Computed values

Crystal & Symmetry & System & Functional & Remark & Result \\
\hline
reaction Ti(N(CH3)2)2Cl2* + Si* → Ti(N(CH3)2)2Cl* + SiCl* on Si/Ti-terminated C54-TiSi2(131) (axes a < b < c) & - & - & r2SCAN+rVV10//rev-vdW-DF2 & this method puts whole depositions too far uphill & ΔE of reaction with adsorbates at infinite separation 0.05 eV \\
hydroxylated monoclinic HfO2(-111), with 2.3 terminal OH and 2.3 bridging OH per nm² & - & band of the bend of OH bonded to two Hf (the highest in wavenumber of 4 such; one mode per cell) at the reacting site after the step O-HfCl3* + H2O → O-HfCl2(OH)* + HCl (earlier: HfCl4 binds at O-H and loses Cl as HCl), 1.3 nm² cell & PBEsol & not checked against measurements; the product may have lower forms & out-of-plane IR intensity per cell 51 km/mol \\
the reaction AlHF* → AlF* + H* on Pt(111) & - & - & r2SCAN+rVV10//rev-vdW-DF2 & the same calculation in rev-vdW-DF2 missed its lab check; the saddle is mainly another motion than the bond's breaking & intrinsic activation energy of the surface step, from the adsorbed reactant 0.07 eV \\
missing O atom near the SiO$_2$-on-4H-SiC interface on the polar faces (model 3) & - & 3.8 Å into the amorphous SiO2 from interface 1, the Si face, (0001), of 4H-SiC against SiO2, at a site bonded to 2 Si, Fermi level at the VBM of 4H-SiC, against O2 molecules & HISS & one site in one model; includes a wider rearrangement of the stack; its rebonding leaves an atom further out short of a bond; not converged with the cell's size; not checked against measurements & formation energy, charge state +2 3.03 eV \\
reaction Ru(cymene)(tmm)* → Ru(CH2C(CH)CH2)(cymene)* + H* on Ru(0001) precovered with 3.8 NH per nm² & - & 1.59 nm² cell, cymene: p-cymene, tmm: trimethylenemethane & rev-vdW-DF2 & - & C-H bond length in the transition state (breaking bond) 1.57 Å; magnitude of the TS imaginary frequency with the slab atoms held fixed 855 cm⁻¹; net QTAIM charge on the adsorbate in the transition state -0.22 e; zero-point energy correction to the forward activation energy -0.12 eV \\
alpha-Al2O3 & R-3c & interstitial Ta, charge 0, spin 1/2, about C1 symmetry, nucleus: O with 3 Al at 1.81 to 1.93 Å and 1 Ta at 2.18 Å, 2.18 Å from the atom with the most spin & HSE06 & - & isotropic hyperfine interaction with the oxygen-17 nucleus -0.57 MHz; anisotropic ¹⁷O hyperfine coupling constant b (A∥ = a + 2b) -5.12 MHz; Voronoi spin population of the atom 0.050 electrons; N$_p$↑ − N$_p$↓ in the atom's PAW sphere 0.014 electrons \\
non-crystalline In-Zn oxide of metal composition In:Zn = 1:3 & - & O atom (bonded to 2 In and 1 Zn; 3.79 Å from the defect) at interstitial H (charge -1; as a hydroxyl; nearest metals Zn at 2.5 Å, Zn at 2.6 Å, Zn at 2.7 Å, Zn at 2.7 Å and In at 2.9 Å) & r2SCAN & not checked against measurements; a learned potential made the glass; it may ionize in a larger cell; metals trap two of the electrons, and in HSE06 such forms are almost never as stable as charge +1; includes a lasting rearrangement of the glass; without the cell's charged background, about 0.2 eV higher per unit of positive charge; with the core hole its sign may differ & initial-state O 1s core-level shift (CLS) from the mean O binding energy in the defect-free film -0.28 eV; initial-state ΔBE(O 1s) vs. the same atom without the defect 0.00 eV \\
amorphous multicomponent oxide with In, Ga and Zn cations in a mole ratio of 1:4:1 & - & Ga atom (bonded to 5 O; 3.97 Å from the defect) at interstitial H (charge -1; as a hydroxyl; nearest metals Ga at 2.5 Å, Zn at 2.5 Å, Ga at 2.5 Å, Ga at 2.5 Å and Ga at 2.7 Å) & HSE06 on r2SCAN geometries & such values missed their lab check; a learned potential made the glass; metals trap two of the electrons, and in HSE06 such forms are almost never as stable as charge +1; includes a lasting rearrangement of the glass & nuclear quadrupole coupling constant C_Q of ⁷¹Ga 17.1 MHz \\
hexagonal La2O3 & P-3m1 & F on O's site next to a vacancy of O, charge -3, spin 1, on the O site with 6 La at a mean 2.73 Å and the O site with 4 La at a mean 2.39 Å, about C1 symmetry, nucleus: O with 4 La at 2.36 to 2.45 Å, 5.97 Å from the atom with the most spin & r2SCAN on HSE06 geometries & the ground state is unsure; in a test radical the isotropic part was over 25% off the all-electron value & isotropic hyperfine interaction with the oxygen-17 nucleus -3.71 MHz; anisotropic ¹⁷O hyperfine coupling constant b (A∥ = a + 2b) -0.35 MHz \\
clean Rh(111) & - & band of the antisymmetric Rh-N stretch of NH2 bonded to two Rh (2 modes per cell) at the reacting site after the step N2H4 → NH2* + NH2* (N2H4 dissociates at its N-N bond), simulation cell of 1.0 nm² & PBEsol & such values missed their lab check in r2SCAN+rVV10; the product may have lower forms & intensity-weighted centroid of the harmonic frequencies 374 cm⁻¹ \\
Pca2₁ ZrO$_2$ with 6.25% Er on cation sites, compensated by vacancies on 1.56% of O sites & - & uniform cation-plane-crossing switching path through Pbcm (oxygen crosses), (001) film, ε$_{biax}$ = -2%, one quasirandom Zr$_{30}$Er$_2$O$_{63}$ cell & r2SCAN+rVV10 & not checked against measurements & energy barrier to polarisation reversal, ΔE$_b$ 120.7 meV per formula unit; ΔE(reversed − initial), same dopant site occupancy 1.8 meV per formula unit; P$_{sp}$ (half the switching charge along c) 65.5 μC cm⁻² \\
the aqueous cleavage of the Si-Si bond of SiH3-SiH3 (a cluster model of silicon) by OH⁻ & - & 6 further explicit waters, etchant at 1 mol/L, associative path & ωB97M-V/SMD//B3LYP-D4 & this method missed its lab check & G(reactant complex) − G(separated reactants) at 25 °C 26.5 kJ mol⁻¹; first transition-state free energy with respect to infinitely separated reactants (silicon–oxygen bond formation and hydrogen transfer, 25 °C) 48.1 kJ mol⁻¹; ΔG(INT1, adduct) at 25 °C relative to separated reactants 40.3 kJ mol⁻¹; Gibbs free energy of TS2 (Si–Si bond cleavage) relative to the separated reactants at 25 °C 41.3 kJ mol⁻¹; free energy of intermediate 2, with the bond cleaved and a new group on the centre, relative to the isolated reactants at 25 °C 24.8 kJ mol⁻¹; TS3 free energy referenced to the free reactants (H transfer, 25 °C) 26.1 kJ mol⁻¹ \\